DFT results

revPBE0 predicts that In4P3Bi [P-43m] has a theoretical min. direct gap of 0.832 eV.